transition-state theory on RPBE with PBEsol's prefactor predicts that a single Hf adatom at a B step (with a triangular microfacet) of Ru(0001) (remark: the same calculation in r2SCAN+rVV10 missed its lab check on barriers) has a per-path rate constant for interlayer hopping down the step at 25 °C of 9.7e-05 s⁻¹, a per-path rate constant for interlayer hopping down the step at 100 °C of 0.18 s⁻¹, a per-path rate constant for interlayer hopping down the step at 250 °C of 970 s⁻¹ and a per-path rate constant for interlayer hopping down the step at 400 °C of 110000 s⁻¹. transition-state theory on PBEsol gives isolated Zn(ads) at step B (triangular microfacet) of Ti(0001) (remark: the same calculation in r2SCAN+rVV10 missed its lab check on barriers; the program warned about an electronic state) a per-path rate constant for interlayer hopping down the step at 25 °C of 0.51 s⁻¹, a per-path rate constant for interlayer hopping down the step at 100 °C of 190 s⁻¹, a per-path rate constant for interlayer hopping down the step at 250 °C of 160000 s⁻¹ and a per-path rate constant for interlayer hopping down the step at 400 °C of 6.6e+06 s⁻¹. transition-state theory on r2SCAN+rVV10 with PBEsol's prefactor predicts that a single Mn adatom at an A step (with a square microfacet) of Pt(111) (remark: this method missed its lab check on barriers; the slab's magnetism may be an artefact) has a per-path rate constant for interlayer hopping down the step at 25 °C of 1.4e+06 s⁻¹, a per-path rate constant for interlayer hopping down the step at 100 °C of 2.5e+07 s⁻¹, a per-path rate constant for interlayer hopping down the step at 250 °C of 6.7e+08 s⁻¹ and a per-path rate constant for interlayer hopping down the step at 400 °C of 4.2e+09 s⁻¹. transition-state theory on RPBE gives a single Al adatom at a square-microfacet (A-type) step on the Ni(111) surface (remark: the same calculation in r2SCAN+rVV10 missed its lab check on barriers) a per-path rate constant for interlayer hopping down the step at 25 °C of 120000 s⁻¹, a per-path rate constant for interlayer hopping down the step at 100 °C of 3.7e+06 s⁻¹, a per-path rate constant for interlayer hopping down the step at 250 °C of 1.9e+08 s⁻¹ and a per-path rate constant for interlayer hopping down the step at 400 °C of 1.7e+09 s⁻¹. transition-state theory on RPBE with r2SCAN+rVV10's prefactor gives a single Ag adatom at a square-microfacet (A-type) step on the Al(111) surface (remark: the same calculation in r2SCAN+rVV10 missed its lab check on barriers) a per-path rate constant for interlayer hopping down the step at 25 °C of 6.5e+10 s⁻¹. transition-state theory on r2SCAN+rVV10 with PBEsol's prefactor gives a lone Ir adatom at a step of V(110) whose edge runs along a close-packed row (remark: this method missed its lab check on barriers) a per-path rate constant for interlayer hopping down the step at 25 °C of 6.7e-22 s⁻¹, a per-path rate constant for interlayer hopping down the step at 100 °C of 3.3e-15 s⁻¹, a per-path rate constant for interlayer hopping down the step at 250 °C of 1.4e-07 s⁻¹ and a per-path rate constant for interlayer hopping down the step at 400 °C of 0.0024 s⁻¹. transition-state theory on PBEsol with r2SCAN+rVV10's prefactor predicts that a lone Mn adatom at a step of Ir(100) whose edge runs along a close-packed row (remark: the same calculation in r2SCAN+rVV10 missed its lab check on barriers) has a per-path rate constant for interlayer hopping down the step at 25 °C of 7e-08 s⁻¹, a per-path rate constant for interlayer hopping down the step at 100 °C of 0.00065 s⁻¹, a per-path rate constant for interlayer hopping down the step at 250 °C of 22 s⁻¹ and a per-path rate constant for interlayer hopping down the step at 400 °C of 7200 s⁻¹. transition-state theory on r2SCAN+rVV10 with PBEsol's prefactor predicts that a single Mg adatom at a square-microfacet (A-type) step on the Hf(0001) surface (remark: this method missed its lab check on barriers; the slab's magnetism may be an artefact) has a per-path rate constant for interlayer hopping down the step at 25 °C of 2.1 s⁻¹, a per-path rate constant for interlayer hopping down the step at 100 °C of 500 s⁻¹, a per-path rate constant for interlayer hopping down the step at 250 °C of 260000 s⁻¹ and a per-path rate constant for interlayer hopping down the step at 400 °C of 8.4e+06 s⁻¹.